Computed values

Q: What does HSE give for the As_Si-Ge_Si associate in α-quartz silicon dioxide (charge 0, spin 1/2, about C1 symmetry, nucleus: O with 1 Si at 1.63 Å and 1 As at 1.81 Å, 1.81 Å from the atom with the most spin) (remark: this charge is never the stable one)?
A: The net p-electron spin within the atom's projector augmented-wave sphere is 0.207 electrons.